Relaxed structures from a DFT study of Co on W's site at the ⟨100⟩ edge dislocation in W (Im-3m)

They can include metastable forms and reference structures, such as a clean host or a free molecule. Learned potentials proposed many of the starting structures, and made any amorphous part.

The defect in the dipole's cell (CoW587), relaxed in PBEsol with the first 380 atoms held:
588
Lattice="33.445 0 0 0.0809 31.2054 2.2307 0 0 8.9226" pbc="T T T"
W 2.45 0.112 2.232
W 15.821 0.064 2.232
W 5.795 0.27 2.232
W 12.425 0.322 2.232
W 9.115 0.389 2.233
W 17.658 2.068 2.232
W 0.664 2.185 2.232
W 3.999 2.333 2.232
W 14.274 2.309 2.232
W 7.396 2.539 2.232
W 10.779 2.627 2.232
W 22.636 4.068 2.231
W 25.859 4.076 2.231
W 19.402 4.161 2.232
W 29.096 4.163 2.231
W 16.137 4.323 2.232
W 32.348 4.284 2.231
W 2.171 4.414 2.232
W 12.809 4.541 2.233
W 5.481 4.56 2.232
W 8.957 4.834 2.232
W 21.084 6.326 2.231
W 24.266 6.288 2.231
W 27.449 6.329 2.231
W 17.896 6.437 2.232
W 30.641 6.422 2.231
W 0.392 6.541 2.232
W 14.69 6.59 2.232
W 3.595 6.667 2.232
W 11.393 6.681 2.233
W 6.807 6.814 2.232
W 22.718 8.534 2.231
W 25.854 8.534 2.232
W 19.59 8.608 2.232
W 28.993 8.598 2.231
W 16.487 8.743 2.232
W 32.126 8.707 2.232
W 1.792 8.837 2.232
W 13.454 8.913 2.232
W 4.85 8.987 2.232
W 7.802 9.185 2.233
W 10.563 9.183 2.232
W 21.205 10.814 2.231
W 24.3 10.77 2.231
W 27.401 10.803 2.231
W 18.135 10.932 2.232
W 30.495 10.9 2.231
W 0.12 11.032 2.232
W 15.109 11.109 2.232
W 3.159 11.185 2.232
W 12.132 11.34 2.232
W 6.156 11.366 2.233
W 9.147 11.52 2.232
W 22.769 13.034 2.231
W 25.846 13.027 2.231
W 19.71 13.134 2.232
W 28.918 13.105 2.231
W 31.969 13.237 2.232
W 16.683 13.304 2.232
W 1.557 13.392 2.232
W 13.679 13.516 2.232
W 4.576 13.559 2.232
W 7.603 13.698 2.233
W 10.657 13.694 2.232
W 18.22 15.505 2.232
W 33.437 15.603 2.232
W 15.21 15.702 2.232
W 3.022 15.76 2.233
W 6.063 15.893 2.233
W 9.124 15.944 2.233
W 12.184 15.875 2.233
W 1.46 17.969 2.232
W 4.512 18.101 2.233
W 13.72 18.072 2.232
W 7.584 18.179 2.233
W 10.661 18.172 2.233
W 2.935 20.306 2.233
W 6.028 20.403 2.233
W 9.13 20.437 2.233
W 12.224 20.392 2.233
W 4.436 22.608 2.233
W 13.839 22.598 2.232
W 7.576 22.673 2.232
W 10.712 22.672 2.233
W 5.981 24.877 2.233
W 9.164 24.918 2.233
W 12.345 24.88 2.233
W 4.334 27.044 2.233
W 14.027 27.045 2.232
W 7.571 27.131 2.233
W 10.794 27.138 2.233
W 2.628 29.161 2.232
W 5.926 29.295 2.233
W 12.462 29.318 2.232
W 9.198 29.371 2.233
W 0.782 0.036 4.463
W 4.119 0.189 4.463
W 14.101 0.205 4.463
W 7.46 0.346 4.463
W 10.766 0.388 4.463
W 32.454 2.115 4.462
W 15.971 2.182 4.463
W 2.324 2.257 4.463
W 5.684 2.424 4.463
W 12.457 2.529 4.462
W 9.075 2.605 4.463
W 21.022 4.102 4.462
W 24.245 4.059 4.462
W 27.475 4.113 4.462
W 17.77 4.238 4.462
W 30.719 4.221 4.462
W 0.532 4.348 4.462
W 14.488 4.428 4.463
W 3.808 4.481 4.462
W 7.179 4.674 4.463
W 10.594 4.912 4.462
W 22.674 6.297 4.462
W 25.855 6.3 4.462
W 19.489 6.374 4.462
W 29.042 6.37 4.462
W 16.29 6.512 4.463
W 32.237 6.48 4.462
W 1.988 6.603 4.462
W 5.187 6.731 4.463
W 13.061 6.655 4.463
W 8.479 6.904 4.462
W 24.284 8.525 4.462
W 21.151 8.563 4.462
W 27.423 8.559 4.462
W 30.56 8.65 4.462
W 18.032 8.67 4.462
W 0.24 8.77 4.463
W 14.951 8.826 4.463
W 3.329 8.908 4.463
W 11.968 9.009 4.462
W 6.335 9.067 4.464
W 9.197 9.36 4.463
W 22.75 10.782 4.462
W 25.85 10.777 4.462
W 28.95 10.845 4.462
W 19.666 10.865 4.462
W 16.614 11.014 4.463
W 32.033 10.962 4.462
W 1.644 11.107 4.463
W 13.614 11.212 4.463
W 4.661 11.273 4.463
W 7.637 11.475 4.463
W 10.658 11.481 4.463
W 24.307 13.019 4.462
W 21.236 13.073 4.462
W 27.384 13.057 4.462
W 18.192 13.211 4.462
W 30.446 13.166 4.462
W 0.043 13.313 4.463
W 15.179 13.408 4.463
W 3.068 13.475 4.463
W 6.085 13.639 4.463
W 12.176 13.619 4.463
W 9.13 13.722 4.463
W 16.715 15.603 4.463
W 1.507 15.683 4.463
W 4.54 15.831 4.463
W 13.7 15.797 4.463
W 7.59 15.933 4.464
W 10.656 15.926 4.463
W 2.984 18.04 4.463
W 15.238 17.995 4.463
W 12.194 18.133 4.463
W 6.046 18.15 4.464
W 9.123 18.187 4.464
W 13.764 20.341 4.463
W 4.48 20.361 4.463
W 7.579 20.429 4.463
W 10.68 20.424 4.464
W 2.869 22.557 4.463
W 6.007 22.647 4.463
W 12.279 22.643 4.463
W 9.146 22.681 4.463
W 4.387 24.836 4.464
W 13.94 24.833 4.463
W 7.574 24.906 4.463
W 10.756 24.91 4.463
W 2.711 26.986 4.463
W 5.955 27.093 4.463
W 9.185 27.148 4.463
W 12.408 27.104 4.463
W 4.28 29.231 4.463
W 14.113 29.237 4.463
W 7.566 29.345 4.463
W 10.829 29.363 4.463
W 2.45 0.112 6.693
W 15.821 0.064 6.694
W 5.795 0.27 6.694
W 12.425 0.322 6.694
W 9.115 0.389 6.694
W 17.658 2.068 6.693
W 0.664 2.185 6.693
W 3.999 2.333 6.693
W 14.274 2.309 6.694
W 7.396 2.539 6.694
W 10.779 2.627 6.694
W 22.636 4.068 6.693
W 25.859 4.076 6.693
W 19.402 4.161 6.693
W 29.096 4.163 6.693
W 16.137 4.323 6.693
W 32.348 4.284 6.693
W 2.171 4.414 6.693
W 12.809 4.541 6.694
W 5.481 4.56 6.694
W 8.957 4.834 6.694
W 21.084 6.326 6.693
W 24.266 6.288 6.693
W 27.449 6.329 6.693
W 17.896 6.437 6.693
W 30.641 6.422 6.693
W 0.392 6.541 6.693
W 14.69 6.59 6.693
W 3.595 6.667 6.693
W 11.393 6.681 6.694
W 6.807 6.814 6.693
W 22.718 8.534 6.693
W 25.854 8.534 6.693
W 19.59 8.608 6.693
W 28.993 8.598 6.693
W 16.487 8.743 6.693
W 32.126 8.707 6.693
W 1.792 8.837 6.693
W 13.454 8.913 6.693
W 4.85 8.987 6.694
W 7.802 9.185 6.694
W 10.563 9.183 6.694
W 21.205 10.814 6.693
W 24.3 10.77 6.692
W 27.401 10.803 6.693
W 18.135 10.932 6.693
W 30.495 10.9 6.693
W 0.12 11.032 6.693
W 15.109 11.109 6.693
W 3.159 11.185 6.693
W 12.132 11.34 6.693
W 6.156 11.366 6.694
W 9.147 11.52 6.694
W 22.769 13.034 6.693
W 25.846 13.027 6.693
W 19.71 13.134 6.693
W 28.918 13.105 6.693
W 31.969 13.237 6.693
W 16.683 13.304 6.693
W 1.557 13.392 6.693
W 13.679 13.516 6.694
W 4.576 13.559 6.694
W 7.603 13.698 6.694
W 10.657 13.694 6.694
W 18.22 15.505 6.693
W 33.437 15.603 6.694
W 15.21 15.702 6.693
W 3.022 15.76 6.694
W 6.063 15.893 6.694
W 9.124 15.944 6.694
W 12.184 15.875 6.694
W 1.46 17.969 6.694
W 4.512 18.101 6.694
W 13.72 18.072 6.694
W 7.584 18.179 6.694
W 10.661 18.172 6.694
W 2.935 20.306 6.694
W 6.028 20.403 6.694
W 9.13 20.437 6.694
W 12.224 20.392 6.694
W 4.436 22.608 6.694
W 13.839 22.598 6.694
W 7.576 22.673 6.694
W 10.712 22.672 6.694
W 5.981 24.877 6.694
W 9.164 24.918 6.694
W 12.345 24.88 6.694
W 4.334 27.044 6.694
W 14.027 27.045 6.694
W 7.571 27.131 6.694
W 10.794 27.138 6.694
W 2.628 29.161 6.694
W 5.926 29.295 6.694
W 12.462 29.318 6.694
W 9.198 29.371 6.694
W 0.782 0.036 8.924
W 4.119 0.189 8.924
W 14.101 0.205 8.925
W 7.46 0.346 8.925
W 10.766 0.388 8.925
W 32.454 2.115 8.924
W 15.971 2.182 8.924
W 2.324 2.257 8.924
W 5.684 2.424 8.925
W 12.457 2.529 8.924
W 9.075 2.605 8.925
W 21.022 4.102 8.924
W 24.245 4.059 8.924
W 27.475 4.113 8.924
W 17.77 4.238 8.924
W 30.719 4.221 8.924
W 0.532 4.348 8.924
W 14.488 4.428 8.925
W 3.808 4.481 8.924
W 7.179 4.674 8.924
W 10.594 4.912 8.924
W 22.674 6.297 8.924
W 25.855 6.3 8.924
W 19.489 6.374 8.924
W 29.042 6.37 8.923
W 16.29 6.512 8.924
W 32.237 6.48 8.924
W 1.988 6.603 8.924
W 5.187 6.731 8.925
W 13.061 6.655 8.925
W 8.479 6.904 8.924
W 24.284 8.525 8.924
W 21.151 8.563 8.924
W 27.423 8.559 8.924
W 30.56 8.65 8.924
W 18.032 8.67 8.924
W 0.24 8.77 8.924
W 14.951 8.826 8.924
W 3.329 8.908 8.924
W 11.968 9.009 8.924
W 6.335 9.067 8.925
W 9.196 9.36 8.925
W 22.75 10.782 8.924
W 25.85 10.777 8.924
W 28.95 10.845 8.924
W 19.666 10.865 8.924
W 16.614 11.014 8.925
W 32.033 10.962 8.924
W 1.644 11.107 8.925
W 13.614 11.212 8.924
W 4.661 11.273 8.925
W 7.637 11.475 8.925
W 10.658 11.481 8.925
W 24.307 13.019 8.924
W 21.236 13.073 8.924
W 27.384 13.057 8.924
W 18.192 13.211 8.924
W 30.446 13.166 8.924
W 0.043 13.313 8.925
W 15.179 13.408 8.924
W 3.068 13.475 8.924
W 6.085 13.639 8.925
W 12.176 13.619 8.925
W 9.13 13.722 8.925
W 16.715 15.603 8.924
W 1.507 15.683 8.924
W 4.54 15.831 8.924
W 13.7 15.797 8.924
W 7.59 15.933 8.924
W 10.656 15.926 8.924
W 2.984 18.04 8.924
W 15.238 17.995 8.924
W 12.194 18.133 8.924
W 6.046 18.15 8.924
W 9.123 18.187 8.924
W 13.764 20.341 8.924
W 4.48 20.361 8.924
W 7.579 20.429 8.924
W 10.68 20.424 8.924
W 2.869 22.557 8.924
W 6.007 22.647 8.924
W 12.279 22.643 8.924
W 9.146 22.681 8.924
W 4.387 24.836 8.924
W 13.94 24.833 8.924
W 7.574 24.906 8.924
W 10.756 24.91 8.924
W 2.711 26.986 8.924
W 5.955 27.093 8.924
W 9.185 27.148 8.924
W 12.408 27.104 8.924
W 4.28 29.231 8.924
W 14.113 29.237 8.924
W 7.566 29.345 8.924
W 10.829 29.363 8.924
W 24.232 1.833 2.231
W 20.969 1.888 2.232
W 27.502 1.908 2.231
W 30.8 2.044 2.232
W 21.249 15.334 2.23
W 24.307 15.268 2.231
W 27.364 15.32 2.23
W 30.405 15.448 2.231
W 22.777 17.524 2.229
W 25.824 17.525 2.229
W 19.752 17.687 2.231
W 28.849 17.65 2.231
W 31.871 17.813 2.232
W 16.746 17.9 2.232
W 24.284 19.718 2.222
W 21.29 19.853 2.227
W 27.27 19.853 2.228
W 30.271 20.019 2.232
W 18.316 20.093 2.231
W 33.31 20.173 2.233
W 15.293 20.274 2.232
W 22.841 21.981 2.234
W 25.626 22.04 2.233
W 28.582 22.219 2.23
W 19.964 22.287 2.234
W 31.641 22.367 2.233
W 1.305 22.498 2.232
W 16.938 22.462 2.232
W 26.646 24.403 2.245
W 22.038 24.494 2.249
W 29.844 24.537 2.233
W 18.739 24.614 2.23
W 33.041 24.665 2.234
W 2.789 24.784 2.232
W 15.533 24.77 2.232
W 24.457 26.32 2.179
W 20.635 26.648 2.239
W 27.951 26.642 2.226
W 31.263 26.791 2.231
W 1.083 26.923 2.233
W 17.297 26.882 2.231
W 22.654 28.574 2.24
W 26.018 28.651 2.23
W 19.167 28.891 2.232
W 29.43 28.871 2.231
W 32.765 29.022 2.232
W 15.774 29.137 2.232
W 24.312 30.81 2.234
W 21.003 30.887 2.233
W 27.629 30.928 2.231
W 17.611 31.14 2.232
W 30.978 31.094 2.232
W 22.603 1.841 4.462
W 25.862 1.856 4.462
W 19.318 1.968 4.462
W 29.147 1.972 4.463
W 22.776 15.284 4.462
W 25.839 15.278 4.462
W 19.731 15.408 4.462
W 28.887 15.376 4.462
W 31.921 15.523 4.463
W 24.301 17.497 4.462
W 21.254 17.584 4.462
W 27.342 17.574 4.462
W 30.359 17.732 4.462
W 18.25 17.796 4.462
W 33.386 17.893 4.462
W 22.774 19.722 4.462
W 25.788 19.746 4.462
W 28.766 19.935 4.462
W 19.813 19.986 4.462
W 31.786 20.097 4.462
W 1.397 20.243 4.463
W 16.813 20.19 4.462
W 24.218 21.873 4.462
W 27.09 22.142 4.462
W 21.447 22.179 4.463
W 30.103 22.295 4.462
W 18.471 22.377 4.462
W 33.191 22.434 4.463
W 15.395 22.537 4.463
W 24.979 24.319 4.463
W 20.371 24.541 4.462
W 28.251 24.472 4.462
W 31.45 24.602 4.463
W 1.195 24.727 4.463
W 17.138 24.694 4.463
W 22.863 26.267 4.462
W 26.258 26.541 4.463
W 29.624 26.725 4.462
W 18.947 26.773 4.462
W 32.9 26.859 4.463
W 15.662 26.969 4.463
W 24.354 28.573 4.462
W 20.971 28.675 4.463
W 27.747 28.778 4.462
W 17.464 29.022 4.462
W 31.106 28.95 4.462
W 0.976 29.093 4.463
W 22.663 30.815 4.462
W 25.966 30.853 4.462
W 19.329 31 4.462
W 29.307 31.014 4.462
W 32.646 31.17 4.462
W 24.233 1.833 6.693
W 20.968 1.89 6.693
W 27.502 1.909 6.693
W 30.799 2.043 6.693
W 21.249 15.334 6.694
W 24.307 15.268 6.693
W 27.364 15.319 6.694
W 30.405 15.448 6.693
W 22.777 17.524 6.695
W 25.824 17.524 6.694
W 28.849 17.65 6.693
W 19.751 17.687 6.693
W 31.871 17.813 6.693
W 16.746 17.9 6.693
W 24.284 19.717 6.702
W 21.29 19.853 6.697
W 27.27 19.853 6.696
W 30.271 20.019 6.693
W 18.316 20.093 6.694
W 33.31 20.173 6.693
W 15.293 20.274 6.693
W 22.841 21.979 6.69
W 25.626 22.04 6.691
W 28.582 22.219 6.695
W 19.964 22.287 6.691
W 31.641 22.366 6.692
W 1.305 22.498 6.693
W 16.938 22.462 6.693
W 26.645 24.403 6.681
W 22.041 24.493 6.675
W 29.844 24.538 6.692
W 18.739 24.614 6.695
W 33.041 24.665 6.691
W 2.789 24.784 6.694
W 15.533 24.77 6.693
W 24.455 26.32 6.744
W 20.635 26.647 6.686
W 27.952 26.641 6.698
W 31.263 26.792 6.694
W 1.084 26.923 6.693
W 17.297 26.882 6.694
W 22.654 28.573 6.685
W 26.018 28.651 6.694
W 19.167 28.891 6.692
W 29.43 28.871 6.694
W 32.765 29.022 6.693
W 15.774 29.138 6.693
W 24.312 30.81 6.69
W 21.003 30.887 6.692
W 27.629 30.928 6.694
W 17.611 31.14 6.693
W 30.978 31.094 6.693
W 22.603 1.841 8.923
W 25.862 1.856 8.923
W 19.318 1.969 8.924
W 29.147 1.972 8.923
W 22.776 15.288 8.923
W 25.838 15.282 8.923
W 19.733 15.411 8.924
W 28.887 15.378 8.923
W 31.922 15.523 8.924
W 24.3 17.506 8.923
W 21.261 17.599 8.923
W 27.335 17.583 8.923
W 30.358 17.732 8.924
W 18.251 17.796 8.924
W 33.385 17.894 8.924
W 22.793 19.78 8.923
W 25.766 19.795 8.923
W 28.77 19.926 8.924
W 19.81 19.983 8.924
W 31.788 20.097 8.924
W 1.398 20.243 8.924
W 16.812 20.192 8.924
W 24.212 22.11 8.922
W 27.105 22.133 8.923
W 21.444 22.172 8.924
W 30.105 22.294 8.924
W 18.47 22.38 8.924
W 33.193 22.435 8.924
W 15.396 22.537 8.924
Co 25.429 24.159 8.924
W 20.373 24.536 8.924
W 28.275 24.468 8.924
W 31.45 24.6 8.924
W 1.196 24.726 8.924
W 17.14 24.695 8.924
W 22.705 26.376 8.925
W 26.214 26.511 8.923
W 29.622 26.723 8.924
W 18.957 26.773 8.924
W 32.9 26.858 8.924
W 15.662 26.969 8.924
W 24.339 28.586 8.923
W 20.964 28.689 8.924
W 27.732 28.766 8.924
W 17.464 29.023 8.924
W 31.106 28.95 8.924
W 0.976 29.091 8.924
W 22.665 30.814 8.923
W 25.963 30.849 8.924
W 19.326 31.002 8.924
W 29.304 31.011 8.924
W 32.645 31.169 8.924
